Task: estimate the B3LYP-D4/C-PCM with 12 explicit outer waters result for aqueous [Zr(C3H6NO2)(OH)3(H2O)] (octahedral, singlet, ligand bound by 1 amine N and 1 carboxyl O; ligand, in any protonation state: L-alaninate).
Answer: mean bond length from Zr to the ligand's carboxyl O 2.145 Å, mean bond length from Zr to the ligand's amine N 2.400 Å, mean bond length from Zr to hydroxide 2.023 Å, mean bond length from Zr to water 2.307 Å, number of hydrogen bonds donated to the outer waters 5 and number of hydrogen bonds accepted from the outer waters 6